crystal; space group; case; method; surface energy [J/m²]
(010)-oriented IrF4 surface; Fdd2, #43; 14.3 Å thick; hybrid DFT (HSE06); 0.67